With DFT-PBEsol, we obtain for a neutral Hf-on-Ti antisite (HfTi) in HfTiMo2N2 in Pm (cell size N_atoms = 24) a DOS within ~0.4 eV of EF of 0.441 states/eV per atom.